DFT-PBEsol gives a Co-on-Si substitution (Co_Si) (next to 4 Si) in SiSn [I4̄, tetragonal] (1 out of 15) a substitution energy of 1.02 eV.